First-principles data

DFT-PBEsol gives 1T-PdTe2 (+2.4% biaxial strain in the (0001) plane) a resistivity times mean free path, ρλ (in the basal plane) of 11.84 10⁻¹⁶ Ω m², a resistivity times mean free path, ρλ (along c) of 15.21 10⁻¹⁶ Ω m², an energy relative to the unstrained cell of 10.17 meV/atom and a mean in-plane stress, positive in tension of 2.802 GPa.
DFT-r2SCAN gives tetragonal MoCu (space group P4/mmm) (on the lattice of AuCu) a resistivity times mean free path, ρλ (in the basal plane) of 6.313 10⁻¹⁶ Ω m² and a resistivity times mean free path, ρλ (along c) of 12.63 10⁻¹⁶ Ω m².
DFT-PBEsol gives Ba2N (space group R-3m) (+1% biaxial strain in the (0001) plane) a resistivity times mean free path, ρλ (in the basal plane) of 23.29 10⁻¹⁶ Ω m², a resistivity times mean free path, ρλ (along c) of 78.65 10⁻¹⁶ Ω m², an energy relative to the unstrained cell of 1.114 meV/atom and a mean in-plane stress, positive in tension of 0.612 GPa.
DFT-PBEsol predicts that YGa2 (space group P6/mmm) has a resistivity times mean free path, ρλ (in the basal plane) of 13.27 10⁻¹⁶ Ω m² and a resistivity times mean free path, ρλ (along c) of 17.38 10⁻¹⁶ Ω m².
DFT-PBEsol predicts that hcp Li has a resistivity times mean free path, ρλ (in the basal plane) of 9.883 10⁻¹⁶ Ω m² and a resistivity times mean free path, ρλ (along c) of 9.295 10⁻¹⁶ Ω m².
DFT-PBEsol gives hcp Cd (-0.8% uniaxial strain along [0001]) a resistivity times mean free path, ρλ (in the basal plane) of 12.21 10⁻¹⁶ Ω m² and a resistivity times mean free path, ρλ (along c) of 11.21 10⁻¹⁶ Ω m².
optB86b-vdW predicts that fcc Ti (-0.8% biaxial strain in the (111) plane) has a resistivity times mean free path, ρλ (in the basal plane) of 5.266 10⁻¹⁶ Ω m², a resistivity times mean free path, ρλ (along c) of 5.134 10⁻¹⁶ Ω m², an energy relative to the unstrained cell of 1.450 meV/atom and a mean in-plane stress, positive in tension of -1.617 GPa.
DFT-r2SCAN gives body-centered cubic V (+1% biaxial strain in the (001) plane, other dimensions held) a resistivity times mean free path, ρλ (in the basal plane) of 3.629 10⁻¹⁶ Ω m², a resistivity times mean free path, ρλ (along c) of 3.578 10⁻¹⁶ Ω m², an energy relative to the unstrained cell of 3.361 meV/atom and a mean in-plane stress, positive in tension of 4.128 GPa.